First-principles data

Q: What does r²SCAN give for ZnN2H4Te (P21)?
A: The powder SHG coefficient is 4.73 pm/V, the d<sub>max</sub> for E(2ω) ∥ E(ω) is 7.09 pm/V and the Miller's delta is 0.105 pm/V.

Q: What does r²SCAN give for La<sub>2</sub>MoO<sub>6</sub> (No. 121)?
A: The powder SHG coefficient is 0.51 pm/V, the d<sub>max</sub> for E(2ω) ∥ E(ω) is 0.70 pm/V and the Miller's delta is 0.022 pm/V.

Task: estimate the r²SCAN result for LiTlHPO3 (C2).
Answer: powder SHG coefficient 2.51 pm/V, d<sub>max</sub> for E(2ω) ∥ E(ω) 3.59 pm/V and Miller's delta 0.191 pm/V

Task: estimate the r²SCAN result for Al<sub>2</sub>SSe<sub>3</sub>Zn (No. 1).
Answer: powder SHG coefficient 10.4 pm/V, d<sub>max</sub> for E(2ω) ∥ E(ω) 15.1 pm/V and Miller's delta 0.122 pm/V

Task: estimate the r²SCAN result for Na<sub>2</sub>PtS<sub>2</sub> (No. 36).
Answer: powder SHG coefficient 14.5 pm/V, d<sub>max</sub> for E(2ω) ∥ E(ω) 25.6 pm/V and Miller's delta 0.141 pm/V

Q: What does r²SCAN give for ordered Sc<sub>0.25</sub>Al<sub>0.75</sub>N (No. 8)?
A: The powder SHG coefficient is 5.83 pm/V, the d<sub>max</sub> for E(2ω) ∥ E(ω) is 9.38 pm/V and the Miller's delta is 0.105 pm/V.

Q: What does r²SCAN give for benitoite-type BaGe<sub>3</sub>O<sub>9</sub>Ti?
A: The powder SHG coefficient is 0.11 pm/V, the d<sub>max</sub> for E(2ω) ∥ E(ω) is 0.15 pm/V and the Miller's delta is 0.007 pm/V.

Q: What does r²SCAN give for HfMgO<sub>6</sub>Sc<sub>2</sub> (No. 146)?
A: The powder SHG coefficient is 2.07 pm/V, the d<sub>max</sub> for E(2ω) ∥ E(ω) is 2.95 pm/V and the Miller's delta is 0.072 pm/V.